First-principles data

amorphous mixed oxide of indium, gallium and zinc in the atomic proportions 1:4:1, O atom (bonded to 1 In and 2 Ga; 1.71 Å from the defect) at an O vacancy holding two H (charge +2; as one H on metal and a hydroxyl; the missing O was bonded to 3 Ga; nearest metals Ga at 1.8 Å, Ga at 2.4 Å, Ga at 2.8 Å, Ga at 2.9 Å and Ga at 3.1 Å)
functional: r²SCAN
remark: not checked against measurements; a learned potential made the glass; without the cell's charged background, about 0.2 eV higher per unit of positive charge; with the core hole its sign may differ
O 1s binding energy shift without final-state effects, relative to the O average in the defect-free film: 0.34 eV
initial-state O 1s core-level shift (CLS) from the same atom's binding energy in the pristine structure: 0.54 eV